Simulation summary

We ran r²SCAN on HSE06 geometries on Ti on Ge's site in α-quartz GeO2 (P3121) (charge +1, spin 1/2, about C1 symmetry, nucleus: Ge with 4 O at 1.71 to 1.85 Å, 1.85 Å from the atom with the most spin) (remark: a lower, rearranged state exists) and found that its quadrupole coupling eQVzz/h of ⁷³Ge is -52.6 MHz and its net spin on the atom (in its Voronoi cell) is -0.011 electrons.